{"compound": "Sr interstitial in a-Si2N2O", "system": "charge +1, mean over cells' lowest sites", "method": "r2SCAN meta-GGA", "remark": "a learned potential made the glass; charge or spin leaves the guest in some cells; the guest binds to a flaw of the glass in some cells", "Bader partial charge of strontium [e]": 1.65, "total magnetisation [μ_B]": 1}
{"compound": "one Sr atom on a free-standing trigonal-prismatic (1H) NbS2 monolayer missing one S atom from its upper face", "system": "where it lands from below", "method": "rev-vdW-DF2", "Bader partial charge of strontium [e]": 1.52, "Hirshfeld moment on Sr [μ_B]": 0.00, "total magnetisation [μ_B]": 0.0, "shortest Sr-S distance [angstrom]": 2.75, "shortest Sr-Nb distance [angstrom]": 3.75}